1. CH₂C* → CHC* + H* on Ir(111) precovered with 7.8 O/nm², 1.03 nm² cell: harmonic transition-state theory on r²SCAN+rVV10//rev-vdW-DF2 (remark: the same calculation in rev-vdW-DF2 missed its lab check on clean surfaces' barriers) log10 of the forward rate coefficient in s⁻¹ at 200 °C -5.2, log10 of the forward rate coefficient in s⁻¹ at 300 °C -1.9, log10 of the forward rate coefficient in s⁻¹ at 400 °C 0.5, log10 of the reverse rate constant in s⁻¹ at 300 °C, per site at unit coverages 7.0
2. CH₂CHCHCH₂(ads) → CH₂CHCHCH(ads) + H(ads) on the Ru(10-15) surface: harmonic transition-state theory on r²SCAN+rVV10//rev-vdW-DF2 (remark: the same calculation in rev-vdW-DF2 missed its lab check on barriers) log10 of the forward rate coefficient in s⁻¹ at 200 °C 3.7, log10 of the forward rate coefficient in s⁻¹ at 300 °C 5.3, log10 of the forward rate coefficient in s⁻¹ at 400 °C 6.4, log10 of the reverse rate constant in s⁻¹ at 300 °C, per site at unit coverages 5.4, log10 of the fraction of gas-phase collisions with the surface that lead to reaction at 300 °C 0.0
3. breakdown of MoN(CO)₂ already adsorbed on molybdenum (110) into MoN(CO)* and CO*: harmonic transition-state theory on rev-vdW-DF2 (remark: this method missed its lab check on barriers) log10 of the forward rate coefficient in s⁻¹ at 200 °C 9.2, log10 of the forward rate coefficient in s⁻¹ at 300 °C 9.8, log10 of the forward rate coefficient in s⁻¹ at 400 °C 10.3, log10 of the reverse rate constant in s⁻¹ at 300 °C, per site at unit coverages 11.9
4. breakdown of CHCCHCO already adsorbed on rhodium (111) into CHCCH* and CO*: harmonic transition-state theory on optB88-vdW//rev-vdW-DF2 (remark: the same calculation in rev-vdW-DF2 missed its lab check on barriers) log10 of the forward rate coefficient in s⁻¹ at 200 °C 6.7, log10 of the forward rate coefficient in s⁻¹ at 300 °C 8.0, log10 of the forward rate coefficient in s⁻¹ at 400 °C 8.9, log10 of the reverse rate constant in s⁻¹ at 300 °C, per site at unit coverages 0.4, log10 of the fraction of gas-phase collisions with the surface that lead to reaction at 300 °C 0.0
5. AlH₃Cl* + Rh(CO)₂* → RhH(CO)₂* + AlH₂Cl* on RhAl(110) (Al/Rh termination): harmonic transition-state theory on optB88-vdW//rev-vdW-DF2 (remark: the same calculation in rev-vdW-DF2 missed its lab check on barriers; the saddle has no imaginary mode on a rigid slab) common logarithm of the rate constant of the forward reaction in s⁻¹ per site, at 200 °C and unit coverages 2.0, common logarithm of the rate constant of the forward reaction in s⁻¹ per site, at 300 °C and unit coverages 4.0, common logarithm of the rate constant of the forward reaction in s⁻¹ per site, at 400 °C and unit coverages 5.3, log10 of the reverse rate constant in s⁻¹ at 300 °C, per site at unit coverages 2.9
6. reaction (Cp)* → cyclo[CCHCHCHCH]* + H* on Ru/Si-terminated CsCl-type RuSi(110): harmonic transition-state theory on rev-vdW-DF2 (remark: this method missed its lab check on barriers; the barrier may be too low, as DFT didn't follow the whole path) log10 of the forward rate coefficient in s⁻¹ at 200 °C 3.2, log10 of the forward rate coefficient in s⁻¹ at 300 °C 5.1, log10 of the forward rate coefficient in s⁻¹ at 400 °C 6.5, log10 of the reverse rate constant in s⁻¹ at 300 °C, per site at unit coverages 6.4